Calculated properties

formula & symmetry & system & functional & result \\
\hline
CeCs$_{2}$Cl$_{6}$ & Fm$\bar{3}$m & - & DFT-r2SCAN & G$_{H}$ 5.34 GPa; Hill Young's modulus E$_{H}$ 13.78 GPa; C$_{11}$ 16.30 GPa; C$_{12}$ 8.27 GPa; C$_{44}$ 6.46 GPa \\
Cd3Zn3Se5Te & P3m1 & - & PET-MAD-S 1.6 (machine-learned potential) & G$_{H}$ 20.03 GPa; Hill Young's modulus E$_{H}$ 53.10 GPa; C$_{11}$ 76.95 GPa; C$_{12}$ 37.46 GPa; C$_{13}$ 33.13 GPa; C$_{33}$ 96.83 GPa \\
AuBa$_{2}$N & R$\bar{3}$m & - & DFT-PBEsol & G$_{H}$ 18.36 GPa; Hill Young's modulus E$_{H}$ 48.18 GPa; C$_{11}$ 60.81 GPa; C$_{12}$ 30.71 GPa; C$_{13}$ 30.67 GPa \\
ordered Hg$_{0.75}$Mg$_{0.25}$S & Amm2 & - & PET-OMAD-S (machine-learned potential) & G$_{H}$ 15.09 GPa; Hill Young's modulus E$_{H}$ 41.61 GPa; polycrystalline Poisson's ratio ν (Hill average) 0.379; polycrystalline P-wave velocity 3.487 km s⁻¹; transverse sound velocity v$_{t}$ of the polycrystalline aggregate 1.539 km s⁻¹; θ$_{D}$^el 177.9 K \\
Zn$_{2}$Pd & C2/m & - & MACE-MPA-0 (machine-learned potential) & G$_{H}$ 35.96 GPa; Hill Young's modulus E$_{H}$ 96.54 GPa; polycrystalline Poisson's ratio ν (Hill average) 0.342; polycrystalline P-wave velocity 4.066 km s⁻¹; transverse sound velocity v$_{t}$ of the polycrystalline aggregate 1.991 km s⁻¹; θ$_{D}$^el 273.2 K \\
Ta3Nb2CrC6 & P3m1 & - & PET-OMat-S (machine-learned potential) & G$_{H}$ 166.6 GPa; Hill Young's modulus E$_{H}$ 415.6 GPa; C$_{11}$ 500.0 GPa; C$_{12}$ 162.3 GPa; C$_{13}$ 180.7 GPa; C$_{33}$ 422.0 GPa \\
Cs2PdF3I & Amm2 & - & PET-MAD-S 1.6 (machine-learned potential) & G$_{H}$ 11.25 GPa; Hill Young's modulus E$_{H}$ 28.96 GPa; polycrystalline Poisson's ratio ν (Hill average) 0.287; polycrystalline P-wave velocity 2.743 km s⁻¹; transverse sound velocity v$_{t}$ of the polycrystalline aggregate 1.500 km s⁻¹; θ$_{D}$^el 167.3 K \\
Pb2Y2ZnW2O12 & R-3 & - & MACE-MPA-0+D3(BJ) (machine-learned potential) & G$_{H}$ 51.10 GPa; Hill Young's modulus E$_{H}$ 135.1 GPa; C$_{11}$ 225.8 GPa; C$_{12}$ 131.4 GPa; C$_{13}$ 77.05 GPa; C$_{33}$ 156.1 GPa \\
Ti$_{3}$GeO & Pm$\bar{3}$m & on the lattice of Ti3PbO & SevenNet-0 (machine-learned potential) & G$_{H}$ 33.46 GPa; Hill Young's modulus E$_{H}$ 89.85 GPa; C$_{11}$ 138.0 GPa; C$_{12}$ 73.84 GPa; C$_{44}$ 34.42 GPa; polycrystalline Poisson's ratio ν (Hill average) 0.343 \\
Zn$_{6}$TiSc$_{5}$ & Immm & - & MACE-MPA-0 (machine-learned potential) & G$_{H}$ 39.84 GPa; Hill Young's modulus E$_{H}$ 99.01 GPa; polycrystalline Poisson's ratio ν (Hill average) 0.242; polycrystalline P-wave velocity 4.788 km s⁻¹; transverse sound velocity v$_{t}$ of the polycrystalline aggregate 2.791 km s⁻¹; θ$_{D}$^el 351.8 K \\
W$_{2}$ZnLa$_{2}$Ba$_{2}$O$_{12}$ & R$\bar{3}$ & - & CHGNet 0.3.0 (machine-learned potential) & G$_{H}$ 33.94 GPa; Hill Young's modulus E$_{H}$ 90.00 GPa; C$_{11}$ 147.4 GPa; C$_{12}$ 76.79 GPa; C$_{13}$ 55.68 GPa; C$_{33}$ 115.9 GPa \\
Hg$_{6}$Cd$_{4}$TeS$_{3}$Se$_{6}$ & Pm & - & MACE-MPA-0 (machine-learned potential) & G$_{H}$ 12.85 GPa; Hill Young's modulus E$_{H}$ 34.80 GPa; polycrystalline Poisson's ratio ν (Hill average) 0.354; polycrystalline P-wave velocity 2.961 km s⁻¹; transverse sound velocity v$_{t}$ of the polycrystalline aggregate 1.409 km s⁻¹; θ$_{D}$^el 151.6 K \\
CuLaO$_{3}$ & Ama2 & - & DFT-PBEsol & G$_{H}$ 53.85 GPa; Hill Young's modulus E$_{H}$ 141.2 GPa; polycrystalline Poisson's ratio ν (Hill average) 0.311; polycrystalline P-wave velocity 5.678 km s⁻¹; transverse sound velocity v$_{t}$ of the polycrystalline aggregate 2.971 km s⁻¹; θ$_{D}$^el 414.2 K \\
SnPt$_{2}$Ca$_{5}$ & I4/mcm & on the lattice of Sr5Pt2Sn & SevenNet-l3i5 (machine-learned potential) & G$_{H}$ 8.05 GPa; Hill Young's modulus E$_{H}$ 20.40 GPa; C$_{11}$ 27.74 GPa; C$_{12}$ 14.64 GPa; C$_{13}$ 7.45 GPa; C$_{33}$ 20.50 GPa \\
YTeS & Cm & - & DFT-PBEsol & G$_{H}$ 22.96 GPa; Hill Young's modulus E$_{H}$ 59.73 GPa; polycrystalline Poisson's ratio ν (Hill average) 0.301; polycrystalline P-wave velocity 4.015 km s⁻¹; transverse sound velocity v$_{t}$ of the polycrystalline aggregate 2.143 km s⁻¹ \\
rock-salt YN & Fm-3m & - & DFT (LDA) & G$_{H}$ 133.8 GPa; Hill Young's modulus E$_{H}$ 321.2 GPa; C$_{11}$ 367.8 GPa; C$_{12}$ 84.31 GPa; C$_{44}$ 128.7 GPa; polycrystalline Poisson's ratio ν (Hill average) 0.201 \\
Pd$_{2}$NiCo & P$\bar{6}$m2 & - & MACE-MPA-0 (machine-learned potential) & G$_{H}$ 69.10 GPa; Hill Young's modulus E$_{H}$ 182.3 GPa; C$_{11}$ 268.6 GPa; C$_{12}$ 137.2 GPa; C$_{13}$ 97.74 GPa; C$_{33}$ 308.0 GPa \\
Ni$_{7}$Nb$_{2}$ & C2/m & - & MACE-MPA-0 (machine-learned potential) & G$_{H}$ 87.82 GPa; Hill Young's modulus E$_{H}$ 233.5 GPa; polycrystalline Poisson's ratio ν (Hill average) 0.329; polycrystalline P-wave velocity 6.223 km s⁻¹; transverse sound velocity v$_{t}$ of the polycrystalline aggregate 3.139 km s⁻¹; θ$_{D}$^el 453.3 K \\
BaV4O6 & P4/mmm & - & MACE-MPA-0 (machine-learned potential) & G$_{H}$ 56.64 GPa; Hill Young's modulus E$_{H}$ 143.7 GPa; C$_{11}$ 154.5 GPa; C$_{12}$ 67.76 GPa; C$_{13}$ 70.63 GPa; C$_{33}$ 213.9 GPa \\
Ca2MgSbBi & Cmc21 & - & DFT-r2SCAN & G$_{H}$ 22.40 GPa; Hill Young's modulus E$_{H}$ 55.13 GPa; polycrystalline Poisson's ratio ν (Hill average) 0.230; polycrystalline P-wave velocity 3.686 km s⁻¹; transverse sound velocity v$_{t}$ of the polycrystalline aggregate 2.182 km s⁻¹ \\
Sn$_{2}$CuPd$_{3}$Sb$_{6}$ & R$\bar{3}$ & - & MACE-MPA-0 (machine-learned potential) & G$_{H}$ 14.95 GPa; Hill Young's modulus E$_{H}$ 41.89 GPa; C$_{11}$ 87.54 GPa; C$_{12}$ 58.80 GPa; C$_{13}$ 61.99 GPa; C$_{33}$ 95.62 GPa \\
FeCo4Ga & C2/m & - & MACE-MPA-0 (machine-learned potential) & G$_{H}$ 60.85 GPa; Hill Young's modulus E$_{H}$ 164.7 GPa; polycrystalline Poisson's ratio ν (Hill average) 0.354; polycrystalline P-wave velocity 5.597 km s⁻¹; transverse sound velocity v$_{t}$ of the polycrystalline aggregate 2.664 km s⁻¹; θ$_{D}$^el 393.4 K \\
CdPb$_{3}$SeTe$_{3}$ & Cm & - & PET-OMat-S (machine-learned potential) & G$_{H}$ 12.14 GPa; Hill Young's modulus E$_{H}$ 32.30 GPa; polycrystalline Poisson's ratio ν (Hill average) 0.330; polycrystalline P-wave velocity 2.519 km s⁻¹; transverse sound velocity v$_{t}$ of the polycrystalline aggregate 1.268 km s⁻¹; θ$_{D}$^el 132.2 K \\
Mg4La2NdPd4 & Immm & - & MACE-MPA-0 (machine-learned potential) & G$_{H}$ 19.23 GPa; Hill Young's modulus E$_{H}$ 52.01 GPa; polycrystalline Poisson's ratio ν (Hill average) 0.352; polycrystalline P-wave velocity 3.683 km s⁻¹; transverse sound velocity v$_{t}$ of the polycrystalline aggregate 1.758 km s⁻¹; θ$_{D}$^el 207.2 K \\